{"compound": "orthorhombic LiGeNbO5", "space_group": "Pnma, orthorhombic", "method": "r2SCAN", "mean on site force constant (Li) [N/m]": 44, "mean on site force constant (Ge) [N/m]": 582, "mean on site force constant (Nb) [N/m]": 580, "mean on site force constant (O) [N/m]": 261}
{"compound": "trigonal CaIrTeO6", "space_group": "P-31c, trigonal", "method": "r2SCAN", "mean on site force constant (Ca) [N/m]": 104, "mean on site force constant (Ir) [N/m]": 681, "mean on site force constant (Te) [N/m]": 632, "mean on site force constant (O) [N/m]": 230}
{"compound": "Gd2Ge2O7", "space_group": "Fd-3m", "method": "r2SCAN", "mean on site force constant (Gd) [N/m]": 252, "mean on site force constant (Ge) [N/m]": 365, "mean on site force constant (O) [N/m]": 224}
{"compound": "InTaS2", "space_group": "P-6m2", "method": "r2SCAN", "mean on site force constant (In) [N/m]": 30, "mean on site force constant (Ta) [N/m]": 306, "mean on site force constant (S) [N/m]": 190}
{"compound": "monoclinic PtH2Cl6", "space_group": "C2/c, monoclinic", "method": "r2SCAN+rVV10", "mean on site force constant (Pt) [N/m]": 414, "mean on site force constant (H) [N/m]": 145, "mean on site force constant (Cl) [N/m]": 133}
{"compound": "tetragonal europium iron arsenide (EuFe2As2)", "space_group": "I4/mmm, tetragonal", "method": "r2SCAN", "mean on site force constant (Eu) [N/m]": 52, "mean on site force constant (Fe) [N/m]": 136, "mean on site force constant (As) [N/m]": 137}
{"compound": "Gd2NCl3", "space_group": "Pbcn", "method": "r2SCAN", "mean on site force constant (Gd) [N/m]": 174, "mean on site force constant (N) [N/m]": 193, "mean on site force constant (Cl) [N/m]": 64}
{"compound": "orthorhombic TiP2S6", "space_group": "Fdd2, orthorhombic", "method": "r2SCAN", "mean on site force constant (Ti) [N/m]": 184, "mean on site force constant (P) [N/m]": 374, "mean on site force constant (S) [N/m]": 159}